Simulation summary

rhombohedral HfSeHBr (R3m), free-standing 2D crystal, 1L by rVV10 (remark: doubtful) → electron affinity (EA) 4.1 eV
SnGe4C (I-4m2), (100) surface, 3.8 Å film, hydrogen-capped by DFT-HSE06 → electron affinity (EA) 3.6 eV
(010) monoclinic Al2Ge2O7 surface (P21/c), 9.6 Å thick layer by DFT-PBEsol → electron affinity (EA) 4.9 eV
SnGeO4 (Pmmm), (100) surface, 7.6 Å film by SCAN → electron affinity (EA) 6.0 eV
(010) monoclinic ordered Sn0.4Ge0.6Te surface (Cm), 8.5 Å thick layer by DFT-HSE06 → electron affinity (EA) 3.9 eV
HfZr2TiS8 (Pm), sheet, 1 layer by HISS → electron affinity (EA) 5.3 eV
InSe3 (P1), sheet, 2 layers by HSE06+D3 (remark: doubtful) → electron affinity (EA) 3.8 eV
Ba4P2O (Cmce), (110) surface, 9.7 Å film by HISS+SOC → electron affinity (EA) 1.3 eV